Simulation summary

Ba2LaCu2InO7 (space group Pmm2)
functional: MACE-MPA-0 (machine-learned potential)
bulk modulus B_0: 89 GPa

SnSi3 (space group Fmm2), in the unit cell of GeSi3
functional: DFT (PBE)
bulk modulus B_0: 103 GPa

Al5NP3As (space group Cm)
functional: PET-OMat-S (machine-learned potential)
bulk modulus B_0: 86 GPa

PbSi5 (space group P3m1)
functional: DFT (PBE)
bulk modulus B_0: 66 GPa